Computed values

With DFT (r2SCAN), we obtain for a Ga atom (bonded to 4 O; 3.03 Å from the defect) at interstitial H (charge +1; as a hydroxyl; nearest metals Ga at 2.4 Å, Zn at 2.5 Å, Ga at 2.6 Å, Ga at 3.0 Å and Ga at 3.1 Å) in amorphous gallium zinc oxide with an atomic Ga:Zn ratio of 2:1 (remark: not checked against measurements; a learned potential made the glass; without the cell's charged background, about 0.2 eV higher per unit of positive charge; with the core hole its sign may differ) an initial-state Ga 1s binding-energy shift (relative to its element's mean in the defect-free film) of 0.16 eV and an initial-state Ga 1s binding-energy shift (relative to the same atom without the defect) of 0.26 eV.
Calculations on one F atom on a free-standing trigonal-prismatic (1H) WS2 monolayer with one missing S in each face at the closest possible spacing with transition-state theory on rev-vdW-DF2 on r2SCAN+rVV10 geometries (remark: not checked against measurements; bonds of the sheet break open; only between two bound sites, not for getting free; rough, by a factor of ten or more; no tunnelling) yield a log10 of the rate of crossing the barrier through the sheet in s⁻¹ (from where it lands, 25 °C) of -42.4 and a log10 of the rate of crossing the barrier through the sheet in s⁻¹ (from where it lands, 400 °C) of -11.7.
Calculations on a freestanding (001)-oriented ZrO2 thin film 6 cation layers thick, cut from the ferroelectric orthorhombic Pca2_1 phase (bulk polarization along c, 1×2 supercell (53 Å²) containing 2 Nd in place of Zr in the central layers and 1 O vacancy, with 2 OH⁻ bound to the positive termination and as many H⁺ to the negative) with r2SCAN+rVV10 (remark: not checked against measurements) yield a mean effective coordination number of Nd of 6.0, a mean bond length of Nd of 2.345 Å, a mean Bader charge of Nd of 2.14 e, a shortest distance from Nd to Nd of 3.53 Å, a shortest distance from Nd to O vacancy of 1.85 Å and a mean change in the bond vectors far from the dopants of 0.15 Å.
Calculations on the dissociation of adsorbed CHC into adsorbed CH and adsorbed carbon on the Si-terminated HfSi(210) surface (axis setting b < c < a) with harmonic transition-state theory on optB88-vdW//rev-vdW-DF2 (remark: the same calculation in rev-vdW-DF2 missed its lab check on barriers; the surface itself rearranges) yield a log10 of the backward rate constant in s⁻¹ (300 °C, per site at unit coverages) of 1.5.
With harmonic transition-state theory on rev-vdW-DF2, we obtain for dissociation of one N(CH3)2 ligand from adsorbed Mo((CH3)3CN)2(N(CH3)2)2, giving Mo((CH3)3CN)2(N(CH3)2)* and N(CH3)2*, on Mo(110) at a CO precoverage of 9.1 nm⁻² (surface cell area 1.75 nm²) (remark: this method missed its lab check on clean surfaces' barriers; may be too fast, as any rise to the separated fragments isn't counted) a log10 of the forward rate constant in s⁻¹ (200 °C) of 12.7, a log10 of the forward rate constant in s⁻¹ (300 °C) of 12.8 and a log10 of the forward rate constant in s⁻¹ (400 °C) of 12.8.
With DFT (r2SCAN), we obtain for a tantalum–aluminum defect pair (Ta_Hf–Al_Hf) in ordered Hf0.5Zr0.5O2 (space group Pc, monoclinic) (ordered phase of the alloy, minimum-energy defect configuration at each q) (remark: not checked against measurements) a relaxation volume (charge -1, Fermi level at the valence band top) of -3.5 Å³ and a relaxation volume (charge -1, Fermi level at the conduction band bottom) of -5.6 Å³.
Calculations on the dissociation of adsorbed CH3CH2CH2 into adsorbed CH3CHCH2 and H on the Co/Si-terminated CoSi2(110) surface with rev-vdW-DF2 (remark: not checked against measurements) yield a reaction energy (each species adsorbed separately) of -0.08 eV.
Calculations on the band of the C-H stretch of CH3 bonded to N (one mode per cell) at the reacting site after the step Hf(NMe2)4 → Hf(NMe2)3* + NMe2* on bare GaN(10-10) (1.0 nm² cell) with rev-vdW-DF2 (remark: the product may have lower forms) yield a mean length of the stretching bonds of 1.100 Å.